At the r2SCAN with a full core hole level, an O atom (neighbours Zn at 1.98 Å (which has 4 O), Ga at 2.00 Å (5 O), Zn at 2.05 Å (4 O), In at 2.28 Å (6 O)) in amorphous indium gallium zinc oxide with an atomic ratio of In:Ga:Zn = 2:1:3 (pristine, quenched model 6, 1 eV broadening, energies calibrated against the measured ZnO peak) (remark: not checked against measurements; a learned potential made the glass) shows a maximum cross-section σ_max of the 1st of 3 O K-edge absorption peaks of 1.18 Mb, a peak absorption cross section at the oxygen K edge (2nd peak out of 3) of 1.24 Mb and an O K-edge XANES peak cross-section (peak 3 of 3) of 0.50 Mb.
At the LAK with a full core hole on r2SCAN geometries level, an O atom (of a hydroxyl; neighbours In at 2.20 Å (which has 6 O), In at 2.20 Å (7 O), In at 2.48 Å (6 O); H at 0.989 Å; 0.99 Å from the defect) at interstitial H (charge +1; as a hydroxyl; nearest metals In at 2.5 Å, In at 2.6 Å, Ga at 2.6 Å, In at 3.0 Å and In at 3.3 Å) in amorphous In-Ga oxide (In:Ga = 2:1) (1 eV broadening, energy scale calibrated to ZnO's measured peak) (remark: not checked against measurements; a learned potential made the glass) shows a maximum cross-section σ_max of the 1st of 3 O K-edge absorption peaks of 1.00 Mb, a peak absorption cross section at the oxygen K edge (2nd peak out of 3) of 1.01 Mb and an O K-edge XANES peak cross-section (peak 3 of 3) of 1.15 Mb.
At the r2SCAN with a full core hole level, an O atom (neighbours Ga at 1.92 Å (which has 4 O), Ga at 1.97 Å (5 O), Ga at 1.98 Å (4 O), In at 2.43 Å (6 O)) in amorphous indium gallium zinc oxide with an atomic ratio of In:Ga:Zn = 2:3:1 (pristine, quenched model 6, 1 eV broadening, energies calibrated against the measured ZnO peak) (remark: not checked against measurements; a learned potential made the glass) shows a maximum cross-section σ_max of the 1st of 2 O K-edge absorption peaks of 1.45 Mb and a peak absorption cross section at the oxygen K edge (2nd peak out of 2) of 0.95 Mb.
At the r2SCAN with half a core hole level, an O atom (neighbours Ga at 1.84 Å (which has 4 O), Ga at 1.88 Å (3 O), In at 2.07 Å (5 O); 2.97 Å from the defect) at an O vacancy (charge 0; the missing O was bonded to 1 In, 1 Ga and 1 Zn; nearest metals Ga at 1.5 Å, Zn at 1.7 Å, In at 2.3 Å, Zn at 3.0 Å and Zn at 3.2 Å) in amorphous InGaZnO4 with a low mass density of 5.24 g cm⁻³ (broadening width 1 eV, energies corrected to reproduce the experimental peak in ZnO) (remark: not checked against measurements; a learned potential made the glass; the structure isn't a minimum in HSE06) shows a maximum cross-section σ_max of the 1st of 3 O K-edge absorption peaks of 0.95 Mb, a peak absorption cross section at the oxygen K edge (2nd peak out of 3) of 1.35 Mb and an O K-edge XANES peak cross-section (peak 3 of 3) of 0.54 Mb.
According to r2SCAN with a full core hole, an O atom (neighbours Ga at 1.86 Å (which has 4 O), In at 2.09 Å (5 O), Ga at 2.12 Å (5 O), In at 2.26 Å (6 O)) in amorphous In-Ga oxide (In:Ga = 1:2) (defect-free, quenched sample 4, 1 eV broadening, energy scale calibrated to ZnO's measured peak) (remark: not checked against measurements; a learned potential made the glass) has a maximum cross-section σ_max of the 1st of 4 O K-edge absorption peaks of 1.07 Mb, a peak absorption cross section at the oxygen K edge (2nd peak out of 4) of 0.82 Mb, an O K-edge XANES peak cross-section (peak 3 of 4) of 0.94 Mb and a photoabsorption cross-section σ at O K-edge peak 4 of 4 of 0.37 Mb.
At the LAK with a full core hole on r2SCAN geometries level, the mean spectrum of 8 random O atoms in amorphous Ga-Zn oxide (Ga:Zn = 1:1) (defect-free, quenched sample 1, 1 eV broadening, energy scale calibrated to ZnO's measured peak) (remark: not checked against measurements; a learned potential made the glass) shows an absorption cross-section at the only O K-edge peak of 1.08 Mb.
According to r2SCAN with a full core hole, an O atom (neighbours Ga at 1.84 Å (which has 4 O), In at 2.04 Å (6 O), In at 2.28 Å (6 O)) in amorphous indium gallium zinc oxide with an atomic ratio of In:Ga:Zn = 3:2:1 (pristine, quenched model 1, 1 eV broadening, energies calibrated against the measured ZnO peak) (remark: not checked against measurements; a learned potential made the glass) has a maximum cross-section σ_max of the 1st of 2 O K-edge absorption peaks of 0.96 Mb and a peak absorption cross section at the oxygen K edge (2nd peak out of 2) of 0.87 Mb.
At the LAK with a full core hole on r2SCAN geometries level, an O atom (neighbours Ga at 1.94 Å (which has 3 O), Zn at 2.01 Å (4 O), Ga at 2.03 Å (4 O), Ga at 2.05 Å (5 O); 2.3 Å from the defect) at an O vacancy (charge 0; the missing O was bonded to 3 Ga; nearest metals Ga at 1.5 Å, Ga at 1.6 Å, Ga at 2.1 Å, Ga at 3.6 Å and Ga at 3.7 Å) in Ga-Zn-O in the amorphous phase (Ga:Zn at. ratio 5:1) (broadening width 1 eV, energies corrected to reproduce the experimental peak in ZnO) (remark: not checked against measurements; a learned potential made the glass) shows a maximum cross-section σ_max of the 1st of 5 O K-edge absorption peaks of 1.29 Mb, a peak absorption cross section at the oxygen K edge (2nd peak out of 5) of 0.69 Mb, an O K-edge XANES peak cross-section (peak 3 of 5) of 0.60 Mb, a photoabsorption cross-section σ at O K-edge peak 4 of 5 of 0.65 Mb and a photoabsorption cross-section σ at O K-edge peak 5 of 5 of 0.40 Mb.
According to LAK with a full core hole on r2SCAN geometries, an O atom (neighbours Zn at 1.96 Å (which has 5 O), Zn at 2.00 Å (4 O), In at 2.10 Å (5 O), In at 2.35 Å (6 O)) in In-Zn-O in the amorphous phase (In:Zn at. ratio 1:5) (pristine, quenched model 6, 1 eV broadening, energies calibrated against the measured ZnO peak) (remark: not checked against measurements; a learned potential made the glass) has a maximum cross-section σ_max of the 1st of 3 O K-edge absorption peaks of 0.89 Mb, a peak absorption cross section at the oxygen K edge (2nd peak out of 3) of 0.64 Mb and an O K-edge XANES peak cross-section (peak 3 of 3) of 0.60 Mb.
At the r2SCAN with a full core hole level, an O atom (neighbours Ga at 1.89 Å (which has 4 O), Ga at 1.93 Å (4 O), Ga at 1.98 Å (4 O); 2.02 Å from the defect) at an O vacancy (charge +2; the missing O was bonded to 3 Ga; nearest metals Ga at 2.3 Å, Ga at 2.3 Å, Ga at 2.5 Å, Ga at 3.1 Å and Ga at 3.1 Å) in Ga2O3 in the amorphous state (broadening width 1 eV, energies corrected to reproduce the experimental peak in ZnO) (remark: not checked against measurements; a learned potential made the glass) shows a maximum cross-section σ_max of the 1st of 3 O K-edge absorption peaks of 1.42 Mb, a peak absorption cross section at the oxygen K edge (2nd peak out of 3) of 1.09 Mb and an O K-edge XANES peak cross-section (peak 3 of 3) of 0.40 Mb.
According to r2SCAN with half a core hole, an O atom (neighbours Ga at 1.85 Å (which has 4 O), Ga at 1.90 Å (5 O), In at 2.10 Å (6 O); 2.37 Å from the defect) at an O vacancy (charge +2; the missing O was bonded to 1 In and 2 Ga; nearest metals In at 2.3 Å, Ga at 2.5 Å, Ga at 2.9 Å, Ga at 3.1 Å and Ga at 3.3 Å) in In-Ga-O in the amorphous phase (In:Ga at. ratio 1:5) (broadening width 1 eV, energies corrected to reproduce the experimental peak in ZnO) (remark: not checked against measurements; a learned potential made the glass; includes a lasting rearrangement of the glass) has a maximum cross-section σ_max of the 1st of 5 O K-edge absorption peaks of 0.72 Mb, a peak absorption cross section at the oxygen K edge (2nd peak out of 5) of 0.76 Mb, an O K-edge XANES peak cross-section (peak 3 of 5) of 1.01 Mb, a photoabsorption cross-section σ at O K-edge peak 4 of 5 of 0.82 Mb and a photoabsorption cross-section σ at O K-edge peak 5 of 5 of 0.73 Mb.
At the LAK with a full core hole on r2SCAN geometries level, the mean spectrum of 8 random O atoms in In-Zn-O in the amorphous phase (In:Zn at. ratio 5:1) (pristine, quenched model 3, 1 eV broadening, energies calibrated against the measured ZnO peak) (remark: not checked against measurements; a learned potential made the glass) shows a maximum cross-section σ_max of the 1st of 2 O K-edge absorption peaks of 0.90 Mb and a peak absorption cross section at the oxygen K edge (2nd peak out of 2) of 0.68 Mb.